| crystal | system | theory | remark | result |
|---|---|---|---|---|
| amorphous SiO2 with 4.1 OH per nm² | C atom (in a molecule with no bond to the surface; bonded to H and 2 C; one of 4 alike) of intact adsorbed benzotriazole, coverage 0.69 per nm² | r²SCAN ΔSCF on r²SCAN+rVV10 geometries | not checked against measurements; one small patch, and a learned potential made the glass; the surface is metastable, as it has a lower form | core-level C 1s binding-energy shift (relative to C bonded to H and 2 C in gaseous benzotriazole, 1.38 and 1.41 Å from its heavy neighbours) -0.57 eV; initial-state part of the C 1s shift (relative to C bonded to H and 2 C in gaseous benzotriazole, 1.38 and 1.41 Å from its heavy neighbours) 0.21 eV; final-state (screening) part of the C 1s shift (relative to C bonded to H and 2 C in gaseous benzotriazole, 1.38 and 1.41 Å from its heavy neighbours) -0.78 eV |
| acid hydrolysis of the Si–N bond in the silicon nitride cluster model Si(NH₂)₃-NHSiH₃ by H₃O⁺ in aqueous solution | explicit solvation by 3 further H2O, 1 mol dm⁻³ etchant, by an associative mechanism | ωB97M-V/SMD//B3LYP-D4 | this method missed its lab check | reactant-complex free energy at 25 °C, referenced to the free reactants -23.3 kJ/mol; relative Gibbs energy of TS1 (Si-O formation, 25 °C, separated reactants taken as zero) -4.3 kJ/mol; ΔG of the first intermediate (adduct) vs. separated reactants at 25 °C -20.8 kJ/mol; ΔG‡ of TS2 (3 H transfers) measured from the separated reactants at 25 °C 1.2 kJ/mol; Gibbs free energy of the second intermediate (adduct) relative to the separated reactants at 25 °C -74.0 kJ/mol; free energy of the Si–O bond-forming transition state TS3 relative to the isolated reactants at 25 °C -21.1 kJ/mol |
| amorphous Si₃N₄ film surface with NH₂ and NH site densities of 4.3 and 4.3 nm⁻², respectively | reaction N-H* + MoOF4 → N-MoOF3* + HF, 1.16 nm² supercell, gas pressure 10 Pa | transition-state theory on rev-vdW-DF2//r²SCAN+rVV10 | this method missed its lab check on sticking probabilities; an electron probably moves on adsorption; its edge-sharing tetrahedra may be unusually reactive; one patch of a glass that a learned potential made; the slab has a lower form; with estimated vibrations | Arrhenius activation energy for reaction from the adsorbed state (250 °C) 0.70 eV; common logarithm of the forward reaction rate coefficient (per second, from the adsorbed state) at 250 °C 7.4 |
| vapor-phase Zn(OAc)₂ splitting into neutral Zn(OAc) and OAc fragments | - | PBE0-D3(BJ)//ωB97X-D3(BJ) | not checked against measurements | bond dissociation energy D_0 4.22 eV |
| elementary step acac* + N₂H₄* -> Hacac* + NH₂NH* on the Mo(110) surface | Hacac: acetylacetone (enol), acac: acetylacetonate | RPBE//rev-vdW-DF2 | not checked against measurements | ΔE_rxn (species adsorbed separately) 0.14 eV |
| amorphous Ta₂O₅ film surface with an areal OH density of 4.7/nm² | reaction [C2H3O2]* + MoO2Cl2 → Cl* + [C2H3O2]MoO2Cl* at a full inhibitor layer of acetic acid (bound by AcOH + OH* → C2H3O2* + H2O; 3.9 per nm²), less one molecule per cell,, 1.27 nm² supercell, gas pressure 10 Pa | transition-state theory on HSE06-D3(BJ)//r²SCAN+rVV10 | not checked against measurements; one patch of a glass that a learned potential made; the slab has a lower form; with estimated vibrations | common logarithm of the forward reaction rate coefficient (per second, from the adsorbed state) at 400 °C 6.7 |
| amorphous indium gallium zinc oxide with an atomic ratio of In:Ga:Zn = 4:2:3 | In atom (bonded to 5 O; to 6 O without the defect; 2.18 Å from the defect) at an O vacancy holding one H (charge -1; as H on metal; the missing O was bonded to 3 In and 1 Zn; nearest metals In at 1.9 Å, In at 2.2 Å, In at 2.2 Å, In at 2.4 Å and Zn at 2.9 Å) | LAK on r²SCAN geometries | such values missed their lab check, which had only other elements; a learned potential made the glass; it may ionize in a larger cell; metals trap two of the electrons, and in HSE06 such forms are almost never as stable as charge +1 | ¹¹⁵In quadrupolar coupling constant C_Q 192 MHz |
| hawleyite (cadmium sulfide) | Ge-for-S substitution, chemical potentials referenced to the elemental phases | HSE06 hybrid DFT | not checked against measurements | defect formation energy E^f for a mid-gap Fermi level 4.12 eV; q minimizing the formation energy E_f(q) at EF = Eg/2 above the VBM 2 e; formation energy in the +4 charge state with the Fermi level at the valence band maximum 0.36 eV; formation energy in the +2 charge state with the Fermi level at the valence band maximum 2.02 eV; formation energy in the 0 charge state with the Fermi level at the valence band maximum 4.15 eV; formation energy in the -1 charge state with the Fermi level at the valence band maximum 5.87 eV |